{"compound": "ORb6Se2", "space_group": "P-3m1, trigonal", "method": "PBEsol", "remark": "doubtful", "hole eff. mass (directional harmonic avg.) [m_e]": 1.473}
{"compound": "PS4SbTe2", "space_group": "P1, triclinic", "system": "constrained to the AsPTe2S4 lattice", "method": "LDA", "electron effective mass [m_e]": 0.33}
{"compound": "Ge7Si", "space_group": "P-4m2, tetragonal", "system": "uniaxially strained by -3% along [001]", "method": "r2SCAN", "a-axis lattice constant [Å]": 4.023, "lattice parameter c [Å]": 10.93, "theoretical density [g/cm3]": 5.037, "mean nearest-neighbour distance [Å]": 2.426, "distance from germanium to the closest atom in its first coordination shell [Å]": 2.405, "longest Ge–neighbour distance in the first coordination sphere [Å]": 2.443}
{"compound": "cristobalite-type germanium(IV) oxide", "space_group": "P41212, tetragonal", "system": "uniaxially strained by -1% along [100]", "method": "PBEsol", "total energy per atom referenced to zero strain [meV per atom]": 0.233, "σ (uniaxial, tension positive) [GPa]": -0.403}